{"compound": "CaZn2Ag2", "space_group": "I4/mmm, no. 139", "method": "MS-B86bl", "electronic density of states near the Fermi level (within about 0.2 eV) [states/eV per atom]": 0.402}
{"compound": "HfMnAu4", "space_group": "C2/m, no. 12", "method": "OFR2", "electronic density of states near the Fermi level (within about 0.2 eV) [states/eV per atom]": 0.348, "spin polarization around the Fermi energy [%]": 23.45, "max. atomic spin moment m_s [μB]": 4.111}
{"compound": "ZrTiV2N2", "space_group": "Pm, no. 6", "method": "HISS", "electronic density of states near the Fermi level (within about 0.2 eV) [states/eV per atom]": 0.341}
{"compound": "Ti5Ag3", "space_group": "P-4m2, no. 115", "method": "vdW-DF", "electronic density of states near the Fermi level (within about 0.2 eV) [states/eV per atom]": 1.274, "spin polarization around the Fermi energy [%]": 20.37, "max. atomic spin moment m_s [μB]": 0.873}
{"compound": "Ta2PtPd", "space_group": "Amm2", "method": "r²SCAN+SOC", "electronic density of states near the Fermi level (within about 0.2 eV) [states/eV per atom]": 0.920, "mean magnitude of the group velocity on the Fermi surface [10⁵ m/s]": 3.203}
{"compound": "RhSn2", "space_group": "I4/mcm, no. 140", "method": "optB88-vdW", "electronic density of states near the Fermi level (within about 0.2 eV) [states/eV per atom]": 0.397}
{"compound": "W2VSi2Ge", "space_group": "Cmmm", "method": "DFT-LDA", "electronic density of states near the Fermi level (within about 0.2 eV) [states/eV per atom]": 0.683}
{"compound": "Ta3W2", "space_group": "I4/mmm, no. 139", "system": "same cell size and shape as Ta3Nb2", "method": "DFT-LDA", "electronic density of states near the Fermi level (within about 0.2 eV) [states/eV per atom]": 0.940}
{"compound": "Nb2CSi", "space_group": "Pmm2, no. 25", "system": "same cell size and shape as W2CSi", "method": "LAK", "electronic density of states near the Fermi level (within about 0.2 eV) [states/eV per atom]": 0.586, "mean magnitude of the group velocity on the Fermi surface [10⁵ m/s]": 3.307}
{"compound": "BaCa", "space_group": "Fd-3m, no. 227", "method": "r²SCAN-L", "remark": "doubtful", "electronic density of states near the Fermi level (within about 0.2 eV) [states/eV per atom]": 1.271, "mean magnitude of the group velocity on the Fermi surface [10⁵ m/s]": 2.125}
{"compound": "BaCu4As2", "space_group": "Cmmm", "system": "at 20 GPa", "method": "HSE06 hybrid DFT", "electronic density of states near the Fermi level (within about 0.2 eV) [states/eV per atom]": 0.243}
{"compound": "MgZrPd2", "space_group": "Fm-3m, no. 225", "method": "DFT (PBEsol)", "electronic density of states near the Fermi level (within about 0.2 eV) [states/eV per atom]": 0.648, "mean magnitude of the group velocity on the Fermi surface [10⁵ m/s]": 5.095, "polarization-averaged intraband plasma energy [eV]": 5.398, "directionally averaged resistivity–mean free path product [10⁻¹⁶ Ω m²]": 9.384}
{"compound": "L12 Pt3Sn", "space_group": "Pm-3m", "system": "+1% biaxial strain in the (111) plane, other dimensions held", "method": "SCAN", "electronic density of states near the Fermi level (within about 0.2 eV) [states/eV per atom]": 0.300, "mean magnitude of the group velocity on the Fermi surface [10⁵ m/s]": 3.351, "strain energy [meV atom⁻¹]": 4.843, "average in-plane stress (σ_xx + σ_yy)/2 (tensile > 0) [GPa]": 4.943}
{"compound": "Ti2Cu2InGa", "space_group": "P-6m2, no. 187", "system": "same cell size and shape as Ti2Pd2InGa", "method": "optB88-vdW", "electronic density of states near the Fermi level (within about 0.2 eV) [states/eV per atom]": 0.884}
{"compound": "Sn2S3Te", "space_group": "P3m1", "method": "DFT-LDA", "electronic density of states near the Fermi level (within about 0.2 eV) [states/eV per atom]": 0.294}
{"compound": "HfNb3N4", "space_group": "Pmm2", "method": "MS0", "electronic density of states near the Fermi level (within about 0.2 eV) [states/eV per atom]": 0.362}